Computed values

Formula  Space group  System  Functional  Result  measured
GaAlO3  R-3, No. 148  +0.75% biaxial strain in the (0001) plane  DFT-PBE  lattice parameter a 4.969 Å; lattice constant c 13.35 Å; theoretical density 5.050 g/cm^3; mean nearest-neighbour (NN) spacing 1.908 Å; minimum first-shell distance around O 1.899 Å; longest O bond length in the first coordination shell 2.139 Å  -
GeSiO4  R-3m, No. 166  -  DFT-PBE  lattice parameter a 5.462 Å; lattice constant c 26.76 Å; theoretical density 2.373 g/cm^3; mean nearest-neighbour (NN) spacing 1.644 Å  -
rocksalt NaF  -  +1% biaxial strain in the (111) plane  DFT-PBE  lattice parameter a 4.717 Å; theoretical density 2.658 g/cm^3; mean nearest-neighbour (NN) spacing 2.359 Å; minimum first-shell distance around Na 2.359 Å; longest Na bond length in the first coordination shell 2.359 Å; ε⊥ (normal to the (111) plane) -0.688 %  unstrained NaF (villiaumite, Fm-3m): a = 4.628 Å (annealed), density = 2.78 g/cm³
Mo6CaS8  R-3  -0.8% uniaxial strain along [0001]  DFT-PBEsol  lattice parameter a 9.079 Å; lattice constant c 11.20 Å; theoretical density 5.435 g/cm^3; mean nearest-neighbour (NN) spacing 2.415 Å; minimum first-shell distance around Mo 2.379 Å; longest Mo bond length in the first coordination shell 2.743 Å  unstrained Mo6CaS8 (rhombohedral, R-3): a = 9.19, c = 11.29 Å (hexagonal axes)